Computed values

crystal  case  theory  remark  result
As-site-doped AlAs (F-43m) with 3.4×10²⁰ O atoms per cm³ (1.56% of that sublattice)  neutral dopants in a periodic supercell, lattice constants fixed at the undoped r2SCAN values, 3m site symmetry, without SOC  LAK on r²SCAN geometries  not checked against measurements  shift of the valence band edge on doping (aligned at the host's cores) -0.009 eV; spectral weight kept by the valence band edge 94 %; share of the valence band edge on O 0.2 %; spin splitting of the valence band edge (minority minus majority) 0.005 eV; shift of the conduction band edge on doping (aligned at the host's cores) 0.029 eV; spectral weight kept by the conduction band edge 92 %
GaP (F-43m) with In on 3.12% of the Ga sites (7.7×10²⁰ cm⁻³)  periodic array of neutral dopants, at the undoped r2SCAN lattice, no spin-orbit coupling  r2SCAN  not checked against measurements  shift of the valence band edge on doping (aligned at the host's cores) 0.015 eV; spectral weight kept by the valence band edge 99 %; share of the valence band edge on In 1.2 %; shift of the conduction band edge on doping (aligned at the host's cores) 0.021 eV; spectral weight kept by the conduction band edge 97 %; share of the conduction band edge on In 1.8 %
crystalline AlSb (F-43m) containing 6.25 Si_Al impurities per hundred Al sites (1.1×10²¹ cm⁻³)  ordered doping with neutral centers, lattice parameters constrained to undoped r2SCAN+rVV10 values, excluding spin-orbit coupling  TASK on r²SCAN geometries  not checked against measurements  shift of the valence band edge on doping (aligned at the host's cores) -0.038 eV; spectral weight kept by the valence band edge 99 %; share of the valence band edge on Si 0.7 %; spin splitting of the valence band edge (minority minus majority) 0.022 eV
bulk GaN (P63mc) in which boron occupies 6.25% of the gallium positions (impurity density 2.7×10²¹ cm⁻³)  periodic dopants in the neutral charge state, lattice vectors of the r2SCAN-relaxed undoped host, spin-orbit effects omitted  TASK on r²SCAN geometries  not checked against measurements  shift of the valence band edge on doping (aligned at the host's cores) 0.047 eV; spectral weight kept by the valence band edge 94 %; share of the valence band edge on B 0.1 %; shift of the conduction band edge on doping (aligned at the host's cores) -0.126 eV; spectral weight kept by the conduction band edge 94 %; share of the conduction band edge on B 3.5 %
bulk InN (P63mc) in which sulfur occupies 6.25% of the nitrogen positions (impurity density 2.0×10²¹ cm⁻³)  periodic dopants in the neutral charge state, lattice vectors of the r2SCAN-relaxed undoped host, spin-orbit effects omitted  TASK on r²SCAN geometries  not checked against measurements  shift of the valence band edge on doping (aligned at the host's cores) -0.080 eV; spectral weight kept by the valence band edge 92 %; share of the valence band edge on S 1.2 %; shift of the conduction band edge on doping (aligned at the host's cores) -0.089 eV; spectral weight kept by the conduction band edge 95 %; share of the conduction band edge on S 1.6 %
GaAlAs2 (P-4m2) with Si on 6.25% of the Al sites (6.8×10²⁰ cm⁻³)  ordered alloy, periodic array of neutral dopants, at the undoped r2SCAN lattice, no spin-orbit coupling  HSE06 on r²SCAN geometries  not checked against measurements  shift of the valence band edge on doping (aligned at the host's cores) -0.039 eV; spectral weight kept by the valence band edge 99 %; share of the valence band edge on Si 0.4 %; shift of the conduction band edge on doping (aligned at the host's cores) -0.070 eV; spectral weight kept by the conduction band edge 94 %; share of the conduction band edge on Si 1.4 %
crystalline SiGe (F-43m) containing 6.25 S_Si impurities per hundred Si sites (1.5×10²¹ cm⁻³)  chemically ordered alloy, ordered neutral dopants, lattice constants fixed at pristine r2SCAN values, dopant site symmetry -43m, SOC neglected  r2SCAN  not checked against measurements; another form is close in energy, and other methods may prefer it; its carriers are neither clearly free nor bound  shift of the valence band edge on doping (aligned at the host's cores) -0.200 eV; spectral weight kept by the valence band edge 90 %; share of the valence band edge on S 3.5 %
Ge-site-doped SiGe (F-43m) with 7.3×10²⁰ V atoms per cm³ (3.12% of that sublattice)  chemically ordered alloy, periodic neutral impurities, r2SCAN lattice of the undoped host, spin-orbit coupling neglected  LAK on r²SCAN geometries  not checked against measurements  shift of the valence band edge on doping (aligned at the host's cores) -0.054 eV; spectral weight kept by the valence band edge 88 %; share of the valence band edge on V 12 %; spin splitting of the valence band edge (minority minus majority) 0.123 eV; shift of the conduction band edge on doping (aligned at the host's cores) 0.053 eV; spectral weight kept by the conduction band edge 79 %